With GGA-PBEsol, we obtain for C2NbTa in P-6m2, No. 187 a DOS near E_F (about ±0.2 eV) of 0.808 states/eV per atom, a mean magnitude of the group velocity on the Fermi surface of 3.426 10⁵ m/s, a Hill-averaged shear modulus G_H of 125.6 GPa, a modulus of elasticity (Hill average) of 330.5 GPa, a stiffness matrix element C11 of 503.6 GPa and a stiffness matrix element C12 of 188.1 GPa.